DFT results

| Compound | Symmetry | Functional | Remark | net magnetization [μ_B/atom] |
|---|---|---|---|---|
| TiPd4Cu3 | Im-3m | r2SCAN | - | 0.08 |
| Cr3O8 | P-3 | r²SCAN+U | the magnetic order is undecided | 0.18 |
| Fe3GaO4F4 | Pm | r²SCAN+U | - | 0.42 |
| Ba2Mn2Zn2As2Te3 | I-4m2 | r²SCAN+rVV10 | - | 0.00 |
| Pd2HfO5 | P-1 | r2SCAN | - | 0.00 |
| Cu2Ga5O2N | P21/c | r2SCAN | - | 0.00 |
| TaMn2C2 | R-3m | r2SCAN | - | 0.97 |
| SrCuCoF7 | C2/c | r²SCAN+U | - | 0.00 |